LC-ωPBE-D3(BJ)/SMD//B3LYP-D4 gives Si–Ge bond cleavage in SiF3-GeH3 (a cluster model of SiGe) by F⁻ in aqueous solution (explicit solvation by 3 further H2O, 1 mol dm⁻³ etchant, by an associative mechanism) (remark: this method missed its lab check) a Gibbs energy of the reactant complex relative to the separated reactants (25 °C) of 40.7 kJ/mol, a Gibbs energy of the first intermediate relative to the separated reactants (adduct, 25 °C) of -16.2 kJ/mol, a Gibbs energy of the second transition state relative to the separated reactants (Si-O forms, 25 °C) of 7.2 kJ/mol, a Gibbs energy of the second intermediate relative to the separated reactants (adduct, 25 °C) of -4.0 kJ/mol, a Gibbs energy of the third transition state relative to the separated reactants (Si-Ge breaks, 25 °C) of 58.0 kJ/mol and a Gibbs energy of the third intermediate relative to the separated reactants (with the bond broken and a new group on the center, 25 °C) of 29.0 kJ/mol. HSE06 predicts that the Zn–Zn complex (Zn_Si–Zn_Si) in diamond cubic silicon (Fd-3m) (charge +1, spin 1/2, about C2h symmetry, nucleus: Si with 4 Si at 2.34 to 2.36 Å, 2.34 Å from the atom with the most spin, mean of 4 alike) (remark: probably depends on the cell's size; sensitive to the k-mesh) has a net spin on the atom (in its Voronoi cell) of 0.011 electrons, a net p spin on the atom (in its PAW sphere) of 0.004 electrons and a net d spin on the atom (in its PAW sphere) of 0.002 electrons. rev-vdW-DF2 gives Pd_Si in TiSi2(111) (C54 phase, Si termination, depth 3.1 Å) (shortest axis a, longest axis c) (remark: this method missed its lab check on pure metals; the clean surface is partly reconstructed) a substitution energy (Pd taken from solid Pd, Si returned to solid Si) of 0.43 eV and a segregation energy (from the like site 4.4 Å deep, negative if this site is favored) of -0.28 eV. PBEsol predicts that rutile TiO2 with 1 Gd_Ti and 1 H_i per 8-f.u. cell (lowest in energy of the configurations sampled, zero-stress P1 structure, undistorted rutile axes a ≤ b, monodomain at 0 K with strain held fixed) (remark: the same calculation in r2SCAN+rVV10 missed its lab check; the cell is polar, so this may be a frozen ferroelectric's response; undoped rutile TiO2 comes out much too soft) has a mean static permittivity of 60.9, a static permittivity along a of 51.6, a static permittivity along b of 60.7 and a static permittivity along c of 70.4. harmonic transition-state theory on optB88-vdW//rev-vdW-DF2 predicts that the decomposition of surface-bound MoF6 to surface-bound MoF5 and F on Mo(110) with 5.3 coadsorbed NH per nm² (lateral cell area: 1.12 nm²) (remark: the same calculation in rev-vdW-DF2 missed its lab check on clean surfaces' barriers; the layer rearranges into a higher form than its reference, and a lower one may exist; any barrier to entering the layer is left out; DFT didn't follow the whole path; the saddle is mainly another motion than the bond's breaking; may be too fast, as any rise to the separated fragments isn't counted) has a log10 of the reaction probability per collision from the gas (300 °C, if the layer doesn't block it) of 0.0. HSE06 gives (O2)_i in amorphous In–Ga–Zn–O (In:Ga:Zn = 3:1:1) (cavity-adjacent position occupied in the 0 charge state by spin-triplet O2, both O atoms uncoordinated by metal) (remark: a learned potential made the glass; not checked against measurements, and a related check on crystals missed; one site in one model) an effective correlation energy U of -0.36 eV. ωB97X-D3(BJ) gives the gas-phase ligand exchange SiH2Cl2 + AlI3 → SiH2ClI + AlClI2 an activation entropy at 298 K and 1 bar (from separated reactants, singlet path) of -171.7 J/(mol K) and a zero-point contribution to the activation enthalpy (from separated reactants, singlet path) of 2.5 kJ/mol. harmonic free energies on r2SCAN+rVV10//rev-vdW-DF2 predicts that the atomic N(ads) layer on ZrSi2(021) (Si-term., c < a < b) (lateral cell area: 0.92 nm²) (remark: not checked against measurements; rough, and ignores reactions; a lower bound, as no denser layer was counted) has an equilibrium coverage (200 °C, under 10 Pa of N2) of 18.6 per nm², an equilibrium coverage (300 °C, under 10 Pa of N2) of 18.6 per nm² and an equilibrium coverage (400 °C, under 10 Pa of N2) of 18.6 per nm². r²SCAN predicts that a freestanding 1.33 nm thick membrane with (111) surface orientation, made of iridium (Fm-3m) (at 300 K, for charge transport in the [10-1] direction in a slab of 6 atomic planes) (remark: not checked against measurements) has a ballistic conductance per width of 30.9 G₀/nm, a ballistic conductance per cross-sectional area of 1.80 ×10¹⁵ S/m², a ratio to the bulk's ballistic conductance per area of 0.895 and a ratio to the bulk's conductivity (at the same constant relaxation time) of 0.690. r2SCAN with semicore states predicts that a Ga atom (bonded to 4 O at 1.82 to 1.88 Å) in amorphous In-Ga-Zn oxide (In:Ga:Zn = 2:2:1) (defect-free, quenched sample 7) (remark: such values missed their lab check; a learned potential made the glass) has a quadrupole coupling C_Q of ⁷¹Ga of 17.9 MHz. r2SCAN+rVV10 predicts that the reaction Si-CH3 + NH3 → Si-NH2 + CH4 of one molecule with one Si-CH3 bond in low-k organosilicate glass (SiCOH) with a 2:3 CH3:Si ratio (Si27C18O45H54 supercell) (once the molecule has reacted with one 1.83 Å bond taken as typical, where the attacked silicon was bonded to 3 O and 1 C and the departing carbon to 3 H and 1 Si, making angles of 108°, 111° and 113° with the bond) (remark: the glass is a bond-switching model) has a distance from the attacked Si to the molecule's N of 1.69 Å. PBEsol gives Si-for-Al substitution at the (211) twin boundary in θ-CuAl2 (0.74 nm² per solute atom) (remark: not checked against measurements) a segregation energy from a substitutional site in bulk CuAl2 (negative if bound) (most stable site) of -0.08 eV. LAK on r2SCAN geometries gives an O atom (bonded to 3 In and 1 Ga; 3.80 Å from the defect) at interstitial H (charge -1; as a hydroxyl; nearest metals Zn at 2.4 Å, Zn at 2.5 Å, In at 2.6 Å, Zn at 3.0 Å and Ga at 3.4 Å) in amorphous InGaZnO4 (a-InGaZnO4) (remark: such values missed their lab check; a learned potential made the glass; metals trap two of the electrons, and in HSE06 such forms are almost never as stable as charge +1) a quadrupole coupling C_Q of ¹⁷O of 3.57 MHz. HSE06 on r2SCAN geometries gives a Ga atom (neighbours O at 1.83, 1.84, 1.86 and 1.87 Å; H at 2.14 Å; nearest metal Ga at 3.20 Å; 2.14 Å from the defect) at interstitial H (charge 0; as H on metal; nearest metals Ga at 2.0 Å, Ga at 2.1 Å, Ga at 2.3 Å, Ga at 2.5 Å and Ga at 3.0 Å) in amorphous gallium-zinc oxide (5:1 Ga:Zn) (remark: a learned potential made the glass; this form is never the stable one in HSE06) a net s spin on the atom (in its PAW sphere) of -0.005 electrons, a net p spin on the atom (in its PAW sphere) of -0.006 electrons and a net d spin on the atom (in its PAW sphere) of 0.004 electrons. r2SCAN molecular dynamics gives the recoil ejection of Al from the surface of bare α-Al2O3(0001) (outermost Al atom with 3 Al-O bonds to the surface, recoil along the outward surface normal, 1.37 nm² cell, 0 K) (remark: not checked against measurements) a threshold recoil energy of 16.9 eV and a ratio of the threshold recoil energy to the frozen-atom removal energy of 1.18. PBEsol ΔSCF on r2SCAN geometries gives C on O's site next to a vacancy of O in monoclinic ZrO2 (P21/c) (charge 0, on the O site with 3 Zr at 2.05 to 2.16 Å and the O site with 4 Zr at 2.15 to 2.27 Å, atom: O with 4 Zr at 2.05 to 2.31 Å, 4.1 Å from the defect) (remark: such values missed their lab check) a core-level O 1s binding-energy shift (relative to the same site in the perfect crystal) of 0.34 eV and a core-level O 1s binding-energy shift (relative to the mean over O's sites in the perfect crystal) of 0.57 eV.